Calculations on CaYPd4Ga2 [P-6m2] with DFT (r2SCAN) yield a DOS near EF (about ±0.4 eV) of 0.457 states/eV per atom.

With DFT (r2SCAN), we obtain for orthorhombic IrPdGe2 [Pmn2_1] a DOS near EF (about ±0.4 eV) of 0.213 states/eV per atom.

Calculations on the neutral molybdenum vacancy (site 3 of 3) in triclinic TaMo3Se6Te2 [P1] (supercell of 24 atoms) with DFT (LDA) yield a DOS near EF (about ±0.4 eV) of 0.522 states/eV per atom.

Calculations on cubic ZrNbV4 [F-43m] with DFT (LDA) yield a DOS near EF (about ±0.4 eV) of 1.564 states/eV per atom.

With DFT (r2SCAN), we obtain for germanium on the aluminum site (4-fold site) in orthorhombic SrAg2Al2 [Cmme] (1 out of 12) a DOS near EF (about ±0.4 eV) of 0.447 states/eV per atom.

With DFT (r2SCAN), we obtain for the neutral copper vacancy (next to 7 Au, 4 Cu and 1 Pt) in orthorhombic PtAu5Cu6 [Immm] (supercell of 36 atoms) a DOS near EF (about ±0.4 eV) of 0.252 states/eV per atom.

With vdW-DF2, we obtain for a neutral Mg vacancy (site 3 of 3) in Mg7Zn [P3m1] (72-atom cell) a DOS near EF (about ±0.4 eV) of 0.378 states/eV per atom.

With LAK, we obtain for platinum on the palladium site in hexagonal WIr2Pd [P-6m2] (biaxial ε∥ = +0.75% on (0001), doping level 1/9) a DOS near EF (about ±0.4 eV) of 0.645 states/eV per atom.

With DFT (PBEsol), we obtain for neutral palladium on the magnesium site in monoclinic Mg2Pd5Au5 [C2/m] (supercell of 36 atoms) a DOS near EF (about ±0.4 eV) of 0.465 states/eV per atom.

Calculations on antimony on the silicon site in orthorhombic UOs2Si2 [Fmmm] (1 out of 16) with DFT (PBEsol) yield a DOS near EF (about ±0.4 eV) of 1.232 states/eV per atom, a net spin magnetic moment per cell of 0.021 μ_B and a highest spin magnetic moment among all atomic sites of 1.569 μ_B.

With r2SCAN+SOC, we obtain for tin on the aluminum site in tetragonal Pt2CuAl [P4/mmm] (1 out of 8) a DOS near EF (about ±0.4 eV) of 0.217 states/eV per atom.

With DFT (r2SCAN), we obtain for a neutral Ca vacancy in CaLa2SnO [P4/mmm] (30-atom cell) a DOS near EF (about ±0.4 eV) of 0.662 states/eV per atom.